First-principles data

Formula; Case; Theory; Remark; Trap energy ET − EV for the +2/0 transition, with respect to the a-In2O3 valence band [eV]
O monovacancy next to 2 Al substituted for 2 Hf near the interface of amorphous In2O3 capped with amorphous HfO2; 2.0 Å into the amorphous HfO2 from interface 1; HISS; "one site in one model; the defect moves or rebonds away from this site; a nearby site is lower; a lower state of another sort isn't counted; includes a wider rearrangement of the stack; involves a charge at which the stack's own anions bond to each other; the same calculation in HSE06 missed its lab check"; 2.07